DFT results

Crystal  Symmetry  Case  Theory  Remark  ΔE_sub [eV]
ordered In0.6Ga0.4As0.4Sb0.6  #160  Ge on the As site (Ge_As) (next to 4 In), sublattice concentration 1/8  GGA-PBEsol  -  0.80
Au3PdLa2Ge4  #99  In on the Au site (In_Au) (5-fold site), sublattice concentration 1/12  BEEF-vdW  doubtful: it includes the strain energy of another functional's geometry  0.87
Ti4CoCu3  P4mm  Mo substituting for Ti (site 1 of 3), 1 in 16  PET-OMat-S (machine-learned potential)  -  0.43
Gd2Ge2O7  #1  Ga on the Ge site (Ga_Ge) (site 4 of 4), sublattice concentration 1/8  r²SCAN  -  1.67
InNi2La  #194  Sr on the La site (Sr_La), sublattice concentration 1/8  GGA-PBEsol  doubtful  0.77
AlNi4Zr5  #83  Nb on the Zr site (Nb_Zr) (4-fold site), sublattice concentration 1/15  AM05  doubtful: it includes the strain energy of another functional's geometry  0.63
AgSe2O5  #2  Zn on the Ag site (Zn_Ag), sublattice concentration 1/4  PET-OMat-S (machine-learned potential)  doubtful: it includes the strain energy of another functional's geometry  -2.42
Ga4NP2As  #6  Se on the N site (Se_N), sublattice concentration 1/4  r²SCAN  -  -0.84